{"formula": "InAlGa2", "sg": "Pmmm", "xc": "PBE", "Ga–neighbour distance averaged over the 11 closest atoms [Å]": 3.024}
{"formula": "ordered In0.25Al0.125Ga0.625", "sg": "Fmmm, No. 69", "xc": "PBE", "Ga–neighbour distance averaged over the 11 closest atoms [Å]": 3.040}